Within r²SCAN molecular dynamics, the recoil ejection of O from the surface of W(110), with half a layer of O in threefold hollows (2×1) (kick along the outward normal to the O atom, which has 3 O-W bonds to the surface and is outermost, 1.13 nm² cell at 0 K, one trajectory after a recoil of 7.778 eV) is found to have a maximum restoring force F_max on O of 5.63 eV/Å, an outward normal displacement of O at peak force of 0.71 angstrom, an angle between the flight direction and the surface normal as the O comes clear of 12 °, a surface-parallel component of the O kinetic energy at escape of 0.02 eV, a total kinetic energy of the slab atoms at the moment the O comes clear of 0.17 eV and a max. displacement in the slab as the O gets clear of 0.13 angstrom.
Within r²SCAN molecular dynamics, the recoil ejection of O from the surface of initially bare TiN(100), then modified (added O: 5.6 per nm²) (kick along the outward normal to the O atom, which has 2 O-Ti bonds to the surface and is outermost, 0.71 nm² cell at 0 K, one trajectory after a recoil of 9.942 eV) is found to have a maximum restoring force F_max on O of 6.41 eV/Å, an outward normal displacement of O at peak force of 0.80 angstrom, an angle between the flight direction and the surface normal as the O comes clear of 0 °, a surface-parallel component of the O kinetic energy at escape of 0.00 eV, a total kinetic energy of the slab atoms at the moment the O comes clear of 0.34 eV and a max. displacement in the slab as the O gets clear of 0.25 angstrom.
The recoil ejection of O from the surface of bare α-quartz SiO2(0001), closed by siloxane bridges (kick 25° from the outward normal at a random open azimuth to the O atom, which has 2 O-Si bonds to the surface and is outermost, 1.44 nm² cell at 0 K, one trajectory after a recoil of 11.57 eV) was studied in r²SCAN molecular dynamics, where its maximum restoring force F_max on O equals 7.61 eV/Å, its outward normal displacement of O at peak force equals 0.87 angstrom, its angle between the flight direction and the surface normal as the O comes clear equals 39 °, its surface-parallel component of the O kinetic energy at escape equals 0.53 eV, its total kinetic energy of the slab atoms at the moment the O comes clear equals 1.17 eV and its max. displacement in the slab as the O gets clear equals 0.68 angstrom.